r2SCAN+D3(BJ) run on Ga2TeS in Cm finished: bulk modulus K = 29 GPa
r2SCAN run on 1T-TaS2, Ti_Ta, 1 in every 9 substituted finished: D(E) averaged from about 0.4 eV below to about 0.4 eV above EF = 0.453 states/eV per atom
HSE06 run on Sn4Ge9Si3 in P1, neutral Si vacancy (next to 3 Ge and 1 Sn), 32-atom cell finished: calculated E_LUMO − E_HOMO = 0.000 eV
HSE06 run on hexagonal-diamond Ge, Mn_Ge, 1 in every 48 substituted (remark: doubtful: the moment doesn't fit the electron count, so bands are partly filled on this k-mesh) finished: calculated E_LUMO − E_HOMO = 0.000 eV, net μ_spin per cell = 3.5 Bohr magnetons, largest single-site spin moment (m_max) = 3.936 Bohr magnetons
r2SCAN run on ScAlGe(100) slab in Cmcm, t_film = 9.8 Å finished: work function = 3.91 eV
MVS run on NaSnF2Br(010) slab in P21/m, t_film = 8.1 Å finished: ionization potential = 5.80 eV
PBEsol run on TaCoTe5 in Cmcm, nanosheet, number of layers: 2 finished: D(E) averaged from about 0.2 eV below to about 0.2 eV above EF = 0.594 states/eV per atom
HSE06 run on YSeF in P-6m2, As_Se, 25% As substitution finished: calculated largest Eg near the Fermi energy = 1.390 eV, calculated E_LUMO − E_HOMO = 0.000 eV